First-principles data

formula	symmetry	theory	result
Th₂ReOs₃	#194	r2SCAN	modulus of rigidity (G) 28 GPa; Young's modulus E 81 GPa
Th2GeO2	P-3m1	r2SCAN	net spin moment 0.00 μB/atom
Rb3As7	P21/m	HSE06	theoretical lowest direct bandgap 2.05 eV
brownmillerite Sr₂MnGaO₅	-	r2SCAN+U	mass density 5.25 g/cc; E_hull (compound itself excluded from the hull) -6 meV atom⁻¹